DFT results

formula	symmetry	case	theory	distance between the Mo-Mo neighbours that the load stretches most (at 11.2% tensile strain) [Å]	distance between the Mo-Mo neighbours that the load stretches most (at 12.5% tensile strain) [Å]	distance between the Mo-Mo neighbours that the load stretches most (at 13.8% tensile strain) [Å]	distance between the Mo-Mo neighbours that the load stretches most (at 15% tensile strain) [Å]
molybdenum	Im-3m, #229	ordered alloy with osmium at a site fraction x = 1/16 on the molybdenum sublattice, charge-neutral Mo15Os cell with Pm-3m symmetry, uniaxial tensile loading along [100], all other stress components relaxed to zero	r2SCAN	3.535	3.581	3.624	3.642